Calculated properties

With GGA-PBEsol, we obtain for Li4Rh2La (space group #139) an atomic volume of 16 Å³/atom. Calculations on Al2B4N3P3 (space group C222) (-1.5% uniaxial strain along [100]) with TASK yield a theoretical direct band gap of 1.017 eV.